[r²SCAN+rVV10] P63/mmc Ta2AlC(0001) on Fm-3m Cu(100), fit 2: W_sep = 4.44 J/m2, d_min (film–substrate) = 2.51 Å, work function difference (Ta2AlC minus Cu) = 0.556 eV